{"compound": "Na₂Li₂Sr₂CaSi₂N₆", "space_group": "Cm", "system": "gap: HSE06, wavelength: 589, thickness: 500", "method": "r²SCAN with independent particles and HSE06's gap, at 589 nm", "n at 589 nm (for ħω < direct Eg)": 2.17, "Δn at 589 nm (for hν < direct Eg)": 0.109}
{"compound": "Ba₄SrH₄(CN₂)₃", "space_group": "P4/mbm", "system": "gap: HSE06, wavelength: 589, thickness: 500", "method": "r²SCAN with independent particles and HSE06's gap, at 589 nm", "n at 589 nm (for ħω < direct Eg)": 1.96, "Δn at 589 nm (for hν < direct Eg)": 0.168}
{"compound": "strontium zinc oxide", "space_group": "Pnma", "system": "gap: HSE06, wavelength: 589, thickness: 500", "method": "r²SCAN with independent particles and HSE06's gap, at 589 nm", "n at 589 nm (for ħω < direct Eg)": 1.94, "Δn at 589 nm (for hν < direct Eg)": 0.038}
{"compound": "Cd(OH)Cl", "space_group": "P63mc", "system": "gap: G0W0, wavelength: 589, thickness: 500", "method": "r²SCAN+rVV10 with independent particles and G0W0's gap, at 589 nm", "n at 589 nm (for ħω < direct Eg)": 1.80, "Δn at 589 nm (for hν < direct Eg)": 0.014}
{"compound": "CdPdSn₂O₆", "space_group": "Cmmm", "system": "gap: HSE06, wavelength: 589, thickness: 500", "method": "r²SCAN+rVV10 with independent particles and HSE06's gap, at 589 nm", "n at 589 nm (for ħω < direct Eg)": 2.20, "Δn at 589 nm (for hν < direct Eg)": 0.070}
{"compound": "Y₂₃AgAl₈O₄₈", "space_group": "P1", "system": "gap: HSE06, wavelength: 589, thickness: 500", "method": "r²SCAN with independent particles and HSE06's gap, at 589 nm", "n at 589 nm (for ħω < direct Eg)": 2.08, "Δn at 589 nm (for hν < direct Eg)": 0.226}
{"compound": "CsGa₄O(OH)₃F₈", "space_group": "Cm", "system": "gap: G0W0, wavelength: 589, thickness: 500", "method": "r²SCAN with independent particles and G0W0's gap, at 589 nm", "n at 589 nm (for ħω < direct Eg)": 1.46, "Δn at 589 nm (for hν < direct Eg)": 0.016}
{"compound": "ordered LiBaMgAlGe₀.₅Si₀.₅N₄", "space_group": "P4̄", "system": "gap: HSE06, wavelength: 589, thickness: 500", "method": "r²SCAN with independent particles and HSE06's gap, at 589 nm", "n at 589 nm (for ħω < direct Eg)": 2.22, "Δn at 589 nm (for hν < direct Eg)": 0.041}
{"compound": "TlZnScSe₃", "space_group": "R3m", "system": "gap: HSE06, wavelength: 589, thickness: 500", "method": "r²SCAN with independent particles and HSE06's gap, at 589 nm", "n at 589 nm (for ħω < direct Eg)": 3.13, "Δn at 589 nm (for hν < direct Eg)": 0.229}
{"compound": "Ca₁₂Ti₁₁H₂O₃₃", "space_group": "P1", "system": "gap: HSE06, wavelength: 589, thickness: 500", "method": "r²SCAN+U with independent particles and HSE06's gap, at 589 nm", "n at 589 nm (for ħω < direct Eg)": 2.24, "Δn at 589 nm (for hν < direct Eg)": 0.024}
{"compound": "LiNiVO4", "space_group": "P4122", "system": "gap: HSE06, wavelength: 589, thickness: 500", "method": "r²SCAN+U with independent particles and HSE06's gap, at 589 nm", "n at 589 nm (for ħω < direct Eg)": 2.26, "Δn at 589 nm (for hν < direct Eg)": 0.004}
{"compound": "SrCa(SO4)2", "space_group": "Pmmn", "system": "gap: HSE06, wavelength: 589, thickness: 500", "method": "r²SCAN with independent particles and HSE06's gap, at 589 nm", "n at 589 nm (for ħω < direct Eg)": 1.61, "Δn at 589 nm (for hν < direct Eg)": 0.038}
{"compound": "K₁₅Sc₇Ir₈O₃₀", "space_group": "C2/m", "system": "gap: HSE06, wavelength: 589, thickness: 500", "method": "r²SCAN with independent particles and HSE06's gap, at 589 nm", "n at 589 nm (for ħω < direct Eg)": 2.12, "Δn at 589 nm (for hν < direct Eg)": 0.193}
{"compound": "Sr₉Lu₃ScGa₂O₁₈", "space_group": "P3̄c1", "system": "gap: HSE06, wavelength: 589, thickness: 500", "method": "r²SCAN with independent particles and HSE06's gap, at 589 nm", "n at 589 nm (for ħω < direct Eg)": 1.94, "Δn at 589 nm (for hν < direct Eg)": 0.074}